Computed values

compound; space group; method; remark; result
Co2PtNi8; C2/m; MACE-MPA-0 (machine-learned potential); -; minimum optical phonon frequency ω_min at the Γ point (imaginary modes negative) 118.5 cm^-1
NaMg5; P6/mmm; DFT (PBEsol); -; minimum optical phonon frequency ω_min at the Γ point (imaginary modes negative) -69.57 cm^-1
BiY2FeO6; R3; DFT (PBEsol); not the ground state; minimum optical phonon frequency ω_min at the Γ point (imaginary modes negative) 110.0 cm^-1
Cs2BiSbO4; C2; DFT (PBEsol); -; "minimum optical phonon frequency ω_min at the Γ point (imaginary modes negative) 39.94 cm^-1; mean clamped-ion dielectric constant 3.871; long-wavelength index of refraction (isotropic average) 1.967"
RbNa2MnO4; I-4; PET-OMat-S (machine-learned potential); -; minimum optical phonon frequency ω_min at the Γ point (imaginary modes negative) 70.61 cm^-1
ZrScC4; P6/mmm; PET-OMAD-S (machine-learned potential); doubtful: it relaxed to a cell whose proportions differ from the given one's by over 8%; minimum optical phonon frequency ω_min at the Γ point (imaginary modes negative) 126.4 cm^-1
CBrN; I4mm; HSE06+D3; -; minimum optical phonon frequency ω_min at the Γ point (imaginary modes negative) 124.4 cm^-1
C7H12Cl6N6O6; C2; r2SCAN+D3(BJ); -; minimum optical phonon frequency ω_min at the Γ point (imaginary modes negative) 43.83 cm^-1